DFT results

We ran HSE06 on the (11-20) surface of ZrNiSi (P63mc) (6.0 Å film) (remark: doubtful: the cells may differ in a second way, such as a distortion that only some of them made, so their differences needn't come from the stated change) and found that its work function is 4.3 eV. We ran LDA on a (111) slab of Ir3Rh (with a thickness of about 9 Å) and found that its work function is 5.8 eV. When the (11-20) AuInSb surface (P3m1) (t_film = 10.1 Å) is calculated with HSE06, the work function is 4.5 eV. We ran r²SCAN on the (001) surface of In2Al (C2/c) (8.9 Å film) and found that its work function is 4.0 eV.